Simulation summary

We ran B2GP-PLYP-D3(BJ)//ωB97X-D3(BJ) on the dissociative attachment of a free electron to SiH2ClBr (gas phase, products SiHClBr⁻ and H) (remark: not checked against measurements) and found that its thermodynamic threshold (T = 0 K) is 1.38 eV. When the decomposition of surface-bound CH3CH2CH to surface-bound CH3CH2C and hydrogen adatom on Ru(0001) is calculated with RPBE//rev-vdW-DF2, the activation energy from the adsorbed reactant is 0.03 eV. When W replacing Mg (WMg) in tetragonal MgF2 is calculated with r²SCAN (remark: the spin is unsure), the N_unpaired (q = +4) is 0.0, the N_unpaired (q = +3) is 1, the N_unpaired (q = +2) is 2, the N_unpaired (q = +1) is 3, the N_unpaired (q = 0) is 2 and the N_unpaired (q = -2) is 4. When the gas-phase reaction La(NEt2)3 + H2O → La(NEt2)2(OH) + HNEt2 is calculated with r²SCAN-D4//PBE0-D3(BJ) (remark: not checked against measurements), the enthalpy of reaction at 298 K is -72.2 kJ/mol. When the reaction N-H* + Hf(OtBu)4 → N-Hf(OtBu)3* + tBuOH (Hf(OtBu)4 = tetrakis(tert-butoxo)hafnium) at a full inhibitor layer of acetic acid (bound by AcOH + NH2* → C2H3O2* + NH3; 4.3 per nm²), less one molecule per cell, on a-Si3N4 surface bearing 4.3 NH2 groups and 4.3 NH groups per nm² (surface cell area 1.16 nm², p = 10 Pa) is calculated with transition-state theory on r²SCAN+rVV10 (remark: not checked against measurements; its edge-sharing tetrahedra may be unusually reactive; one patch of a glass that a learned potential made; the slab has a lower form; with estimated vibrations), the log10 of the backward rate constant (s⁻¹) at 250 °C is 9.6 and the base-10 logarithm of the reactive sticking coefficient, 250 °C is -21.3. We ran GGA-PBEsol on Rh/Rh(111), single adatom at an A-type step with alternating Rh and Co edge atoms (remark: the same calculation in r2SCAN+rVV10 missed its lab check on metal adatoms; the added element's arrangement is assumed) and found that its atomic adsorption energy at the ascending step edge, relative to the free atom (negative if bound) is -6.276 eV. When Bi replacing In (BiIn) in InP (charge state q = 0) is calculated with GGA-PBEsol (remark: from a small supercell, whose images affect the defect strongly), the distance between Bi and its 4 nearest P neighbours is 2.74 Å and the radial force constant kr between Bi and each of its 4 nearest P neighbours is 4.7 eV/Å². We ran transition-state theory on r²SCAN+rVV10 on the reaction Hf(MeCp)2Me(OMe) → C14H19HfO* + H* (by C-H scission; Hf(MeCp)2Me(OMe) = methoxo(methyl)bis(methylcyclopentadienyl)hafnium) at a full inhibitor layer of pyridine (bound by pyridine → C5H4N* + ½ H2; 4.7 per nm²) on bare W(110) surface (surface cell area 1.48 nm², p = 10 Pa) (remark: not checked against measurements; the inhibitors move aside, over an unknown barrier; with estimated vibrations) and found that its Arrhenius activation energy of the surface reaction starting from the adsorbed state at 250 °C is 2.47 eV, its log10 of the frequency factor for reaction of the adsorbed molecule in s⁻¹ at 250 °C is 10.7, its lg(k/s⁻¹) for the reaction starting from the adsorbed state, 250 °C is -13.1 and its base-10 logarithm of the reactive sticking coefficient, 250 °C is -26.1. When gaseous B2Br4⁻ (doublet, anion of: diboron tetrabromide) is calculated with ωB97X-D3(BJ), the zero-point energy is 0.291 eV, the lowest harmonic vibrational frequency is 36 cm-1 and the maximum harmonic wavenumber ν̃_max is 1237 cm-1. When Er replacing W (ErW) in 2H-WSe2 [P6_3/mmc] is calculated with r²SCAN+rVV10 with HSE06 band edges (remark: this method missed its lab check), the upper limit of the stable charge-state range is 0.00 e. When wurtzite ZnO with Mg on 50% of the cation sites ((0001) film at 0% biaxial strain, one quasi-random Zn24Mg24O48 cell) is calculated with GGA-PBEsol (remark: the same calculation in r2SCAN+rVV10 missed its lab check), the optical dielectric constant normal to the c-axis is 3.76 and the ε∞ (E ∥ c) is 3.85. When tetragonal HfO2 (P42/nmc) (+3% biaxial strain relative to the polar phase's (101) plane, lowest-energy orientation for this phase) is calculated with r²SCAN+rVV10 (remark: the tetragonal cell is distorted, and is tetragonal only on average), the density ρ is 10.371 g/cm^3 and the effective polar phonon wavenumber is 272 cm-1. When the initial uptake of bis(ethylcyclopentadienyl)ruthenium after the inhibitor (dimethylamino)trimethylsilane (100 Pa; a layer with a one-molecule gap in each cell wherever it stays, which leaves bare Al2O3 with none) on bare Ru(0001) versus bare amorphous Al2O3 (precursor at 10 Pa) is calculated with transition-state theory on optB88-vdW//r²SCAN+rVV10 (no better than guessing on published processes) (remark: r2SCAN+rVV10 missed its lab check on sticking probabilities; first steps on ideal surfaces, not a film's selectivity; one patch of a glass that a learned potential made; this approach missed its lab check on selectivity; uptake on Ru(0001) may be too high; uptake on bare Al2O3 may be too high), the log10 of the uptake rate on Ru(0001) over that on bare Al2O3 (150 °C) is 0.0. We ran transition-state theory on rev-vdW-DF2//r²SCAN+rVV10 on the reaction Hf(OtBu)4 → C16H35HfO4* + H* (by C-H scission; Hf(OtBu)4 = tetrakis(tert-butoxo)hafnium) at a full inhibitor layer of acetic acid (bound by AcOH → C2H3O2* + ½ H2; 6.7 per nm²), less one molecule per cell, on bare Cu(111) surface (surface cell area 1.48 nm², p = 10 Pa) (remark: not checked against measurements; the inhibitors move aside, over an unknown barrier; with estimated vibrations) and found that its Arrhenius activation energy of the surface reaction starting from the adsorbed state at 250 °C is 1.90 eV, its lg(k/s⁻¹) for the reaction starting from the adsorbed state, 250 °C is -6.7, its log10 of the backward rate constant (s⁻¹) at 250 °C is 9.7 and its base-10 logarithm of the reactive sticking coefficient, 250 °C is -22.6. When interstitial Co in zinc-blende GeSi [F-43m] is calculated with r²SCAN with HSE06 band edges (remark: a lower state may be missing), the upper limit of the stable charge-state range is 1 e. We ran PBEsol + Boltzmann transport with a constant mean free path on CaPdIn4 [Cmcm] (relaxed using the r2SCAN functional, a the shortest axis and b the longest) (remark: not checked against measurements) and found that its transverse orbital magnetoresistance ratio averaged over three axes for field times mean free path of 100 T nm is 3.5 %, its transverse orbital magnetoresistance ratio averaged over three axes for field times mean free path of 1000 T nm is 70 %, its orbital Δρ∥/ρ0 averaged over three axes at Bℓ = 100 T·nm is 1.4 % and its orbital Δρ∥/ρ0 averaged over three axes at Bℓ = 1000 T·nm is 20 %. When an In atom (neighbours O at 2.05, 2.10, 2.15, 2.22 and 2.22 Å; nearest metal Ga at 3.15 Å; 4.66 Å from the defect) at an O vacancy (charge +1; the missing O was bonded to 4 In; nearest metals In at 2.1 Å, In at 2.2 Å, In at 2.5 Å, In at 2.6 Å and In at 3.6 Å) in amorphous indium gallium zinc oxide with an atomic ratio of In:Ga:Zn = 3:1:1 is calculated with LAK on r²SCAN geometries (remark: a learned potential made the glass; the structure isn't a minimum in HSE06; this form is never the stable one in HSE06), the spin-up minus spin-down s-electron count in the atomic PAW sphere is 0.004 electrons, the p-orbital spin population in the atom's PAW sphere is 0.005 electrons and the d-projected spin population within the atomic PAW sphere is 0.001 electrons. We ran ωB97X-D3(BJ) on gaseous SiH2(NMe3)⁻ (doublet, in loosely held pieces, anion of: dihydrido(trimethylamine)silicon) (remark: the ion is at best metastable) and found that its shortest Si–H distance is 1.549 Å and its r(Si-N) is 4.547 Å. When the gas-phase dissociative ionization e⁻ + Ir(MeCp)(chd) → Ir(MeCp) + chd⁺ + 2 e⁻ (chd: 1,3-cyclohexadiene) is calculated with PBE0-D3(BJ)//ωB97X-D3(BJ) (remark: not checked against measurements), the thermodynamic threshold (T = 0 K) is 12.75 eV. When Co occupying Al sites at a symmetric tilt boundary in CsCl-type RuAl (Σ = 5, boundary plane (310), tilt axis [001]) (GB solute coverage = 1.18 atoms nm⁻²) is calculated with GGA-PBEsol (remark: not checked against measurements), the segregation energy relative to the equivalent site in bulk RuAl (negative if bound), most stable site is -0.41 eV. We ran CCSD(T)//PBE0-D3(BJ) on the gas-phase reaction Ti(tBu)Cl3 → TiHCl3 + Me2C=CH2 (remark: not checked against measurements) and found that its enthalpy of reaction at 298 K is 140.8 kJ/mol. When Fe(OH)2⁺ formation from gas-phase FeO(OH)2 (e⁻ + FeO(OH)2 → Fe(OH)2⁺ + O + 2e⁻) is calculated with B2GP-PLYP-D3(BJ)//ωB97X-D3(BJ) (remark: not checked against measurements; the double hybrid and the other functionals disagree; spin-contaminated), the thermodynamic threshold (T = 0 K) is 10.95 eV. We ran detailed balance with unit sticking on r²SCAN+rVV10//rev-vdW-DF2 on Al(CH3)I2* on Al/Sc-terminated Al3Sc(111) (remark: the same calculation in rev-vdW-DF2 missed its lab check on binding energies) and found that its log10 of the desorption rate constant in s⁻¹ at 200 °C is -6.0, its log10 of the desorption rate constant in s⁻¹ at 300 °C is -2.0 and its log10 of the desorption rate constant in s⁻¹ at 400 °C is 0.8. When the band of the Ge-Si stretch of SiH3 bonded to Ge (2 modes per cell) at the reacting site after the step Si2H6(g) → SiH3* + SiH3* (at neighbouring atoms of two dimers in one row (bare Ge and bare Ge)) on otherwise H-covered Si(001)-2×1 (2.4 nm² cell) is calculated with GGA-PBEsol (remark: the product may have lower forms), the bond length averaged over the stretching bonds is 2.379 Å. We ran rev-vdW-DF2//r²SCAN+rVV10 on the reaction [CHO2]* + Hf(NMe2)4 → NMe2* + [CHO2]Hf(NMe2)3 (Hf(NMe2)4 = tetrakis(dimethylamido)hafnium) at a full inhibitor layer of HCOOH (bound by HCOOH + OH* → CHO2* + H2O; 4.1 per nm²) on amorphous SiO2 with 4.1 OH per nm² (1.45 nm² cell) (remark: not checked against measurements; an unconfirmed saddle; one patch of a glass that a learned potential made; the slab has a lower form) and found that its transition-state energy referenced to the reactants at infinite separation is 0.43 eV and its ETS − EIS, with the adsorbed state as initial state (IS) is 1.11 eV. We ran PBE0-D3(BJ)//ωB97X-D3(BJ) on Cl⁻ formation from gaseous SnCl4(OH2) by electron-induced ion-pair dissociation, leaving SnCl3(OH2)⁺ (remark: not checked against measurements) and found that its thermodynamic threshold (T = 0 K) is 7.27 eV. When the gas-phase ionizing electron–Nb(O)H2 collision yielding O + NbH2⁺ + 2e with the ion in a rearranged structure is calculated with CCSD(T)//ωB97X-D3(BJ) (remark: not checked against measurements; a large triples correction), the thermodynamic threshold (T = 0 K) is 15.07 eV. We ran transition-state theory on HSE06-D3(BJ)//r²SCAN+rVV10 on tetrakis(dimethylamido)molybdenum adsorbed on amorphous TiO2 with 4.1×10¹⁴ OH/cm² (surface cell area 1.46 nm², p = 10 Pa) (remark: not checked against measurements; an electron probably moves on adsorption; one patch of a glass that a learned potential made) and found that its log₁₀ of the equilibrium fractional surface coverage of the undissociated molecule at 250 °C, reactions excluded is 0.0. When an unsupported monoclinic θ-Al2O3(100) film (C2/m, 2 cation layers) (indices in the a, b, c = 11.8, 2.9, 5.6 Å setting, adsorbate-free) is calculated with HSE06 on r²SCAN+rVV10 geometries (remark: not checked against measurements; the k-mesh can miss a band edge), the electron affinity E_vac − EC (bulk EC, avg. of both faces) is 1.29 eV. We ran DD-PBE0 on HSE06 geometries on S replacing O (SO) in InGaZnO4 [P2/m] (Ga and Zn ordered in rows, charge +1, spin 1/2, on the O site with 2 Ga and 2 Zn at a mean 2.03 Å, about Cs symmetry, nucleus: Zn with 4 O at 1.91 to 2.02 Å and 1 S at 2.46 Å, 2.46 Å from the atom with the most spin) (remark: this charge is never the stable one; the isotropic part lacks core polarization) and found that its a_iso(⁶⁷Zn) is -32.6 MHz and its axial hyperfine parameter b(⁶⁷Zn) (where A∥ = a + 2b) is 5.68 MHz. When an O vacancy holding one H in amorphous In-Sn-Zn oxide (In:Sn:Zn = 3:1:2) (mean over sites, Fermi level at the conduction band minimum, against ½O2 and ½H2) is calculated with HISS (remark: a learned potential made the glass; not checked against measurements), the defect formation energy E^f[X^q] for q = +1 is 3.22 eV. When gaseous Ir(OMe)3 (name: trimethoxoiridium) is calculated with CCSD(T)//ωB97X-D3(BJ) (remark: not checked against measurements), the first vertical ionization energy is 8.09 eV, the IP_ad is 7.82 eV, the vertical electron affinity is 0.16 eV, the AEA is 1.18 eV and the VDE (anion) is 2.10 eV.